First-principles data

crystal & symmetry & method & remark & result \\
\hline
Fe4AlGe & P3m1 & DFT-r2SCAN & - & highest magnetic moment on any atom 2.81 Bohr magnetons; magnetization 1.50 T; Fermi-level spin polarization magnitude 57 %; FM stabilisation energy against the most favourable competing order 29 meV per magnetic atom \\
Sc5Cu2 & I4/mmm & DFT-r2SCAN & - & highest magnetic moment on any atom 0.63 Bohr magnetons; magnetization 0.09 T; Fermi-level spin polarization magnitude 22 %; FM stabilisation energy against the most favourable competing order 10 meV per magnetic atom \\
Ca12V7MoO32 & P1 & DFT-r2SCAN & the magnetic order is undecided & highest magnetic moment on any atom 0.40 Bohr magnetons; magnetization 0.02 T; FM stabilisation energy against the most favourable competing order 0.0 meV per magnetic atom \\
OsSi7O16 & C2 & DFT-r2SCAN & - & highest magnetic moment on any atom 0.90 Bohr magnetons; magnetization 0.06 T \\